Simulation summary

| Compound | System | Functional | Remark | Result |
|---|---|---|---|---|
| amorphous oxide with a metal composition of In:Ga:Zn = 3:1:2 | O atom (bonded to 2 In, 1 Ga and 1 Zn; 2.77 Å from the defect) at an O vacancy holding one H (charge -1; as H on metal; the missing O was bonded to 2 In and 2 Zn; nearest metals In at 1.3 Å, In at 1.7 Å, In at 2.8 Å, Zn at 3.8 Å and Ga at 3.8 Å) | HSE06 on r²SCAN geometries | such values missed their lab check; a learned potential made the glass; metals trap two of the electrons, and in HSE06 such forms are almost never as stable as charge +1 | quadrupole coupling C_Q of ¹⁷O 1.42 MHz |
| fluorinated α-Al2O3(0001), with 10.2 F per nm² | ligand transfer F* + AlCl(CH3)2 → Cl* + AlF(CH3)2, which hands Cl to a top Al atom (originally bonded to 2 O and 2 F), 1.37 nm² cell | ωB97M-V//r²SCAN+rVV10 | not checked against measurements; the starting site has a lower form | adsorption energy before reaction (negative if bound) -1.75 eV; reaction energy (from the separated reactants to the separated products) -0.04 eV; reaction energy (from the separated reactants to the adsorbed products, before desorption) -2.01 eV; desorption energy of the gaseous product 1.97 eV |